Computed values

crystal; symmetry; functional; E_f [eV atom⁻¹]
SrFe2O5; C2/m; r2SCAN+U; -1.82
orthorhombic beryllium chromium nitride Be3CrN4; Pmn2_1; r2SCAN meta-GGA; -0.85
orthorhombic NbSbS3; Pnma; optB86b-vdW; -0.76
BaTa3Zn5; P-3m1; r2SCAN meta-GGA; -0.13
tetragonal zinc beryllium sulfide ZnBe2S3; I-4m2; r2SCAN+rVV10; -1.12
tetragonal barium strontium beryllium oxide Ba2Sr2BeO5; I-42m; r2SCAN meta-GGA; -2.85
cubic ScZn11 intermetallic; Pm-3m; r2SCAN meta-GGA; -0.18
Sc5C3As; Cmcm; r2SCAN meta-GGA; -0.85